{"compound": "Hf3Zr3GeSb2", "space_group": "#189", "method": "r2SCAN", "mean net atomic charge of Hf from Bader analysis [e]": 0.91, "mean net atomic charge of Zr from Bader analysis [e]": 1.01, "mean net atomic charge of Ge from Bader analysis [e]": -2.00, "mean net atomic charge of Sb from Bader analysis [e]": -1.88}
{"compound": "intermetallic Ba3Pt2Sn3", "space_group": "#63", "method": "r2SCAN", "mean net atomic charge of Ba from Bader analysis [e]": 1.22, "mean net atomic charge of Pt from Bader analysis [e]": -1.40, "mean net atomic charge of Sn from Bader analysis [e]": -0.28}
{"compound": "LaRuGa", "space_group": "C2/m", "method": "r2SCAN", "mean net atomic charge of La from Bader analysis [e]": 1.22, "mean net atomic charge of Ru from Bader analysis [e]": -1.00, "mean net atomic charge of Ga from Bader analysis [e]": -0.22}
{"compound": "intermetallic ZrFe3Zn9", "space_group": "#12", "method": "r2SCAN", "mean net atomic charge of Zr from Bader analysis [e]": 1.53, "mean net atomic charge of Fe from Bader analysis [e]": -0.06, "mean net atomic charge of Zn from Bader analysis [e]": -0.15}
{"compound": "cubic perovskite RbMnF3", "method": "r²SCAN+U", "mean net atomic charge of Rb from Bader analysis [e]": 0.90, "mean net atomic charge of Mn from Bader analysis [e]": 1.64, "mean net atomic charge of F from Bader analysis [e]": -0.85}
{"compound": "copper nickel telluride Cu3Ni3Te8", "space_group": "#166", "method": "r2SCAN", "mean net atomic charge of Cu from Bader analysis [e]": 0.19, "mean net atomic charge of Ni from Bader analysis [e]": 0.17, "mean net atomic charge of Te from Bader analysis [e]": -0.13}
{"compound": "barium scandium sulfide BaSc2S3", "space_group": "#164", "method": "r2SCAN", "mean net atomic charge of Ba from Bader analysis [e]": 1.18, "mean net atomic charge of Sc from Bader analysis [e]": 1.70, "mean net atomic charge of S from Bader analysis [e]": -1.53}
{"compound": "yttrium palladium germanide Y2PdGe3", "space_group": "#25", "method": "r2SCAN", "mean net atomic charge of Y from Bader analysis [e]": 1.73, "mean net atomic charge of Pd from Bader analysis [e]": -1.09, "mean net atomic charge of Ge from Bader analysis [e]": -0.79}
{"compound": "C15H10BrNO2", "space_group": "#9", "method": "r²SCAN+rVV10", "mean net atomic charge of C from Bader analysis [e]": 0.19, "mean net atomic charge of H from Bader analysis [e]": 0.07, "mean net atomic charge of O from Bader analysis [e]": -1.19, "mean net atomic charge of N from Bader analysis [e]": -1.31, "mean net atomic charge of Br from Bader analysis [e]": 0.09}
{"compound": "intermetallic PdPt5Zn6", "space_group": "#10", "method": "r2SCAN", "mean net atomic charge of Pd from Bader analysis [e]": -0.34, "mean net atomic charge of Pt from Bader analysis [e]": -0.70, "mean net atomic charge of Zn from Bader analysis [e]": 0.64}
{"compound": "Cs2Am(AsO4)2", "space_group": "I41/amd", "method": "r2SCAN", "mean net atomic charge of Cs from Bader analysis [e]": 0.89, "mean net atomic charge of Am from Bader analysis [e]": 2.55, "mean net atomic charge of As from Bader analysis [e]": 2.80, "mean net atomic charge of O from Bader analysis [e]": -1.24}
{"compound": "Cs2Cu2TiS4", "space_group": "P42/mcm", "method": "r²SCAN+rVV10", "mean net atomic charge of Cs from Bader analysis [e]": 0.80, "mean net atomic charge of Cu from Bader analysis [e]": 0.47, "mean net atomic charge of Ti from Bader analysis [e]": 1.70, "mean net atomic charge of S from Bader analysis [e]": -1.06}
{"compound": "barium gallium aluminum germanide Ba2GaAl4Ge3", "space_group": "#115", "method": "r2SCAN", "mean net atomic charge of Ba from Bader analysis [e]": 1.21, "mean net atomic charge of Ga from Bader analysis [e]": -1.18, "mean net atomic charge of Al from Bader analysis [e]": 1.08, "mean net atomic charge of Ge from Bader analysis [e]": -1.85}
{"compound": "intermetallic KSnBi", "space_group": "#186", "method": "r²SCAN+rVV10", "mean net atomic charge of K from Bader analysis [e]": 0.75, "mean net atomic charge of Sn from Bader analysis [e]": -0.13, "mean net atomic charge of Bi from Bader analysis [e]": -0.62}
{"compound": "praseodymium rhodium germanide PrRh2Ge2", "space_group": "#139", "method": "r2SCAN", "mean net atomic charge of Pr from Bader analysis [e]": 1.60, "mean net atomic charge of Rh from Bader analysis [e]": -0.64, "mean net atomic charge of Ge from Bader analysis [e]": -0.15}
{"compound": "cerium scandium bromide CeScBr5", "space_group": "#11", "method": "r²SCAN+rVV10", "mean net atomic charge of Ce from Bader analysis [e]": 1.78, "mean net atomic charge of Sc from Bader analysis [e]": 1.75, "mean net atomic charge of Br from Bader analysis [e]": -0.71}